Calculated properties

Within r²SCAN+rVV10, a shorted metal-ferroelectric-metal structure of Pca2_1 HfO₂(001) with W(110) as top and bottom electrodes (8 cation planes thick, bcc W strained to fit the film, abrupt single-domain model, polarization counted from cubic fluorite, with 1/2 O removed and 1/2 N added for each outermost cation at its top interface, polarized away from the top interface) (remark: not checked against measurements) is found to have a polarisation along the film normal at mid-thickness as a proportion of its bulk value of 108 %. Within DD-RSH-CAM, substitutional Y on the Bi site (Y_Bi) in rhombohedral Bi₂Se₃ [R3̄m, #166] (remark: this method missed its lab check) is found to have an only stable charge state of 0.00 e. Substitutional W on the Al site (W_Al) in wurtzite AlN (spin state with total moment 0 μB for defect charge +3 and 1 μB for defect charge +2) was studied in r2SCAN, where its mass-weighted displacement ΔQ between charge states +3 and +2 equals 1.41 amu^½ Å and its largest shift in atomic position between the relaxed +3 and +2 charge states equals 0.08 Å. The reaction Pb* + 2 F* + Ga(NMe2)3(g) → Pb vacancy + PbF(NMe2)(g) + GaF(NMe2)2(g) at a top Pb atom (originally bonded to 7 F) on β-PbF2(111) (1.35 nm² cell) was studied in r²SCAN+rVV10 (remark: this method missed its lab check on which materials etch; may include a rearrangement of the surface; the vacancy's form may be peculiar to r2SCAN+rVV10), where its energy of the overall reaction per atom removed equals 2.80 eV. Pt on Al's site in zinc-blende AlP [F-43m] was studied in r2SCAN, where its nearest-neighbor Pt-P distance (charge state +2) equals 2.33 Å, its Pt displacement from the ideal lattice site, charge state +2 equals 0.02 Å, its nearest-neighbor Pt-P distance (charge state -2) equals 2.35 Å and its Pt displacement from the ideal lattice site, charge state -2 equals 0.08 Å. Within B3LYP-D4/C-PCM, the fifth transition state in the aqueous cleavage of the Si-N bond of Si(NH2)2(OH)-NHSiH3 (a cluster model of silicon nitride) by water (6 further explicit waters, in pure water, associative path; at this point: H transfer) is found to have a Si(central)–N(leaving) bond length of 1.978 Å and an abs(ν_imag) of 370 1/cm. Within r²SCAN on r²SCAN+rVV10 geometries, a Zn atom (in C2H5Zn; bonded to C, and to 4 Cu of the surface) of the adsorbed product of the step ZnEt2 → ZnEt* + Et* on clean Cu(100) (at a coverage of 0.99/nm²) (remark: the product may have lower forms) is found to have a ground-state partial charge on Zn from Bader analysis of 0.44 e, a QTAIM charge of Zn in the presence of the core hole, including the hole's charge of 0.72 e and an adsorbate's uptake of Bader electrons in response to core ionisation (overstates the charge transfer) of 0.78. The reaction Hf(C2H5)* + F* + Zn(C2H5)2(g) → Hf(C2H5)2* + ZnF(C2H5)(g) at a top Hf atom (originally bonded to 6 F) on HfF₄ surface with (1̄11) orientation (surface unit cell of 1.78 nm²) was studied in HSE06-D3(BJ)//r²SCAN+rVV10 (remark: not checked against measurements), where its ligand uptake energy (negative = exothermic) equals 1.10 eV. The Mg-vacancy pair (Mg_B–Vac_N) in cubic BN (net charge 0 e) was studied in r2SCAN (remark: such values missed their lab check, which had only other elements), where its B 1s ΔBE (initial state, defective minus perfect crystal, 3-atom average at 2.0 Å from the defect center) equals 0.43 eV and its B 1s ΔBE (initial state, defective minus perfect crystal, 3-atom average at 3.4 Å from the defect center) equals -0.45 eV. Within HSE06, Al,Cl-codoped polar orthorhombic ZrO₂ (Pca2₁) with Al on 3.12% of cation sites and Cl on 1.56% of anion sites (at zero stress, single quasirandom Zr₃₁AlO₆₃Cl supercell without domain walls, tensor axes: 1 long axis, 3 along P (P = 0 in fluorite)) (remark: not checked against measurements) is found to have a C11 of 302 GPa, a C22 of 390 GPa, a C33 of 386 GPa, a C23 of 126 GPa, a C13 of 80 GPa and a C12 of 116 GPa. Within optB86b-vdW on r²SCAN geometries, Nb diffusion by exchange with a vacancy in cubic Ni₃Si [Pm3̄m, #221] (substituting for Ni, as a complex with a vacant Ni site) (remark: not checked against measurements; an upper bound; activation energies built on it missed their lab check) is found to have a migration barrier in all three dimensions of 0.96 eV and an energy of the highest solute–vacancy exchange transition state above the lowest-energy solute–vacancy pair of 0.29 eV. Within HSE06 on r²SCAN geometries, a Ga atom (bonded to 4 O; 3.50 Å from the defect) at an O vacancy holding one H (charge +1; as H on metal; the missing O was bonded to 3 Ga; nearest metals Ga at 1.9 Å, Ga at 2.0 Å, Ga at 2.1 Å, Ga at 3.0 Å and Ga at 3.5 Å) in amorphous gallium-zinc oxide (5:1 Ga:Zn) (remark: such values missed their lab check; a learned potential made the glass) is found to have a nuclear quadrupole coupling constant C_Q of ⁷¹Ga of -18.9 MHz. Within ωB97X-D3(BJ), gaseous WCl5(OtBu) (name: (tert-butoxo)pentachlorotungsten) is found to have an E_ZPE of 3.645 eV. Within HSE06 at r²SCAN's lattice, B on Mg's site next to B on Mg's site in MgO [Fm-3m] (charge -1, C2v symmetry, local vibrational mode: the 3rd highest of 5, shared by the defect's B and B) (remark: its lab check passed, but had no case like this) is found to have a harmonic wavenumber of 954 1/cm. Within r²SCAN+rVV10, the band of the Si-O stretch of OH bonded to Si (mixed with the motion of the slab's own bonds; one mode per cell) at the reacting site after the step O-H* + O-Hf(NEtMe)3* → (O)2Hf(NEtMe)2* + HNEtMe (earlier: Hf(NEtMe)4 binds at O-H and loses NEtMe as HNEtMe) on amorphous SiO2 with 4.1 OH per nm² (1.5 nm² cell) (remark: one small patch, and a learned potential made the glass; the product may have lower forms) is found to have a mean bond distance of the stretching bonds of 1.629 Å and a Cartesian interatomic force constant along the bond of 26.2 eV/Å². thermal ALD of TiSi on Si-terminated TiSi(210) (axes b < c < a) from Ti(N(CH3)2)3Cp, then Si2H6 (doses: 10 Pa for 2 s then 100 Pa for 10 s, with 5 s purges) was studied in a mean-field microkinetic model on rev-vdW-DF2 (worse than guessing on published processes) (remark: this model missed its lab check; the model has no sink for the precursor's carbon, so any that stays limits growth; no growth of TiSi, with solid SiC favoured; that may be false, as this functional puts deposition too far uphill), where its net GPC (Si, 400 °C) equals 0.00 atoms/nm² and its net GPC (Ti, 400 °C) equals 0.00 atoms/nm². Within r2SCAN, an O atom (bonded to 2 In and 1 Ga; 2.89 Å from the defect) at an O vacancy holding one H (charge -1; as H on metal; the missing O was bonded to 2 In and 1 Ga; nearest metals Ga at 1.9 Å, In at 2.3 Å, In at 2.3 Å, In at 3.3 Å and In at 3.5 Å) in a-InGaZnO (In:Ga:Zn = 3:2:1) (remark: not checked against measurements; a learned potential made the glass; it may ionize in a larger cell; metals trap two of the electrons, and in HSE06 such forms are almost never as stable as charge +1; without the cell's charged background, about 0.2 eV higher per unit of positive charge; with the core hole its sign may differ) is found to have an O 1s XPS binding energy shift (initial-state approximation) referenced to the mean of all O sites in the defect-free film of -0.58 eV and an O 1s BE shift (initial state only, same atom, defective minus pristine) of 0.22 eV. Within DD-r²SCAN, substitutional Ti on the Zn site (Ti_Zn) in zinc-blende ZnS (charge-state-specific ground-state geometry) (remark: not checked against measurements) is found to have a (2+/+) double donor level above the valence band of 0.80 eV, a pressure coefficient of the energy separation from the VBM up to the (+2/+1) level of -28 meV/GPa and a pressure derivative of the (+2/+1) level depth below the conduction-band minimum of 90 meV/GPa. Within r²SCAN on r²SCAN+rVV10 geometries, a Ga atom (in CH3Ga; bonded to C, and to 4 O of the surface) of the adsorbed product of the step O-H* + O-GaMe2* → (O)2GaMe* + CH4 (earlier: GaMe3 binds at O-H and loses Me as CH4) on hydroxylated β-Ga2O3(010), with 5.8 terminal OH and 5.8 bridging OH per nm² (coverage 0.73 per nm²) (remark: the product may have lower forms) is found to have a ground-state partial charge on Ga from Bader analysis of 1.73 e, a QTAIM charge of Ga in the presence of the core hole, including the hole's charge of 2.08 e and an adsorbate's uptake of Bader electrons in response to core ionisation (overstates the charge transfer) of 0.39. Within G0W0@ωB97X-D3(BJ)//ωB97X-D3(BJ), gaseous CoCp(CO)(NCMe) (name: (acetonitrile)(carbonyl)(cyclopentadienyl)cobalt) (remark: not checked against measurements; a ground state's spin is unsure) is found to have a binding energy of occupied level 1, counted from the highest, with levels of like energy grouped of 5.9 eV, a binding energy of occupied level 2, counted from the highest, with levels of like energy grouped of 6.3 eV, a binding energy of occupied level 3, counted from the highest, with levels of like energy grouped of 6.9 eV, a binding energy of occupied level 4, counted from the highest, with levels of like energy grouped of 8.3 eV, a binding energy of occupied level 5, counted from the highest, with levels of like energy grouped of 8.4 eV and a binding energy of occupied level 6, counted from the highest, with levels of like energy grouped of 8.8 eV. Substitutional S on the Sb site (S_Sb) in cubic AlSb [F4̄3m, #216] ([defect] = 1×10²⁰ cm⁻³, q = +1, ignoring scattering from mobile carriers) was studied in r²SCAN + T-matrix and Boltzmann transport (remark: this method missed its lab check on dopants that give free carriers; the defect's scattering is probably a little low), where its κ_lat(200 K) equals 43.7 W m⁻¹ K⁻¹, its κ_lat(400 K) equals 24.2 W m⁻¹ K⁻¹ and its κ_lat(600 K) equals 16.7 W m⁻¹ K⁻¹. The Li-F pair (Li_Ga–Fᵢ) in wurtzite GaN [P6₃mc, #186] (charge -2, spin 1/2, about Cs symmetry, nucleus: Ga with 4 N at 1.95 to 1.97 Å, 2.66 Å from the atom with the most spin) was studied in DD-PBE0 on HSE06 geometries (remark: the isotropic part lacks core polarization), where its Fermi contact term for ⁶⁹Ga equals -28.8 MHz and its ⁶⁹Ga anisotropic hyperfine parameter b (A∥ = a + 2b) equals 0.87 MHz. An ordered alloy formed by replacing 1 out of every 16 Ru atoms with V in Ru [P6₃/mmc, #194] (Ru₁₅V (P6̄m2), uncharged cell, stretched in the [0001] direction with all other strains free to relax) was studied in PBEsol, where its true stress at 1% elongation equals 5.76 GPa, its true stress at 2.5% elongation equals 13.8 GPa, its true stress at 5% elongation equals 25.6 GPa, its true stress at 7.5% elongation equals 35.5 GPa, its true stress at 10% elongation equals 43.3 GPa and its true stress at 10.6% elongation equals 44.1 GPa. Within r²SCAN+rVV10, substitutional Er on the Bi site (Er_Bi) in monoclinic BiSbTe₃ [P2/m, #10] (ordered phase of the alloy) is found to have an erbium Bader net charge at a total defect charge of 0 of 1.75 e. Within TASK, V_O–F complex near the a-HfO₂/a-SiO₂ interface (d_int = 2.7 Å (in a-HfO₂, from interface #1)) (remark: one site in one model; shallow levels aren't counted; includes a wider rearrangement of the stack) is found to have a stable charge state at the a-HfO₂ VBM of 1 e and a stable defect charge for the Fermi level at the bottom of the conduction band of amorphous HfO₂ of -1 e. A Ga atom (neighbours O at 1.81, 1.86 and 1.89 Å; nearest metal Ga at 3.00 Å; 1.82 Å from the defect) with the most spin in its sphere at an O vacancy with one H 2.5 Å away (charge 0; as H on metal; the missing O was bonded to 1 In and 3 Ga; the metals nearest to the vacant site are Ga at 1.8 Å, Ga at 2.0 Å, Ga at 2.3 Å, In at 2.6 Å and Ga at 3.2 Å) in amorphous indium-gallium oxide (1:2 In:Ga) was studied in LAK on r²SCAN geometries (remark: a learned potential made the glass; this form is never the stable one in HSE06), where its s-orbital spin population in the atom's PAW sphere equals 0.109 electrons, its spin-up minus spin-down p occupancy of the atom's PAW sphere equals 0.112 electrons and its d-orbital spin population in the atom's PAW sphere equals 0.005 electrons. Substitutional Cr on the Y site (Cr_Y) in rhombohedral YOF [R3̄m, #166] was studied in r2SCAN, where its chromium Bader net charge at a total defect charge of +3 equals 2.21 e, its chromium Bader net charge at a total defect charge of +2 equals 2.12 e, its chromium Bader net charge at a total defect charge of +1 equals 2.00 e, its chromium Bader net charge at a total defect charge of 0 equals 1.83 e, its chromium Bader net charge at a total defect charge of -1 equals 1.42 e and its chromium Bader net charge at a total defect charge of -2 equals 1.01 e. Within HISS, Cl_i defect in amorphous In-Zn oxide, cation ratio In:Zn = 2:1 (site where the -1 charge state is a chloride anion, Cl coordinated to one Zn at 2.51 Å and two In at 2.63 and 2.71 Å, EF at the conduction band edge, with respect to 1/2 Cl₂) (remark: a learned potential made the glass; not checked against measurements; one site in one model) is found to have a formation energy of the defect in the -1 charge state of -0.95 eV. The etch step (*Si)2(*SiH)SiF + HF(g) + H2O(g) → (*Si)2SiF2 + *SiH2 + H2O(g) (HF breaking the Si-Si dimer bond, with H2O as the proton's relay; biaxially strained by +2%) on silicon (100) surface in the 2×1 reconstruction with one hydrogen atom at each end of every dimer (1.23 nm² supercell) was studied in HSE06-D3(BJ)//r²SCAN+rVV10 (remark: not checked against measurements), where its co-adsorption energy of the two reactant molecules (negative if bound) equals -0.85 eV. Within PBEsol on HSE06 geometries, the Hf-P pair (Hf_Si–P_Si) in beta-Si₃N₄ [P6₃/m, #176] (0 charge state, S = 1/2, symmetry close to C1) (remark: this charge is never the stable one) is found to have a net spin magnetization summed over all Hf sites of 0.34 electrons, a net spin magnetization summed over all N sites of 0.32 electrons, a net spin magnetization summed over all P sites of 0.03 electrons and a net spin magnetization summed over all Si sites of 0.32 electrons. N at the Σ3 (112)[1-10] symmetric tilt grain boundary in fcc Ir (interstitial, 5.52 solute atoms per nm²) was studied in r²SCAN + Landauer transport (remark: this method missed its lab check on pure metals' clean boundaries; the solute changed the boundary's structure; may not be converged), where its solute contribution to the specific grain boundary resistance equals 0.1 fΩ m², its specific resistance (resistance × area) equals 0.674 fΩ m², its mean reflection coefficient for electrons equals 57.4 % and its Landauer G/A equals 0.8513 ×10¹⁵ S/m². Within rev-vdW-DF2 on r²SCAN+rVV10 geometries, one Ar atom in vitreous Y₂O₃ (at the minimum-energy site of one simulation cell, centre 2.04 Å from the closest atom of the guest-free glass, closest contact Ar···O = 2.91 Å) (remark: not checked against measurements; a learned potential made the glass; bonds of the glass change) is found to have a binding energy of the dissolved species in the host (free gas as zero, negative if bound) of 0.50 eV.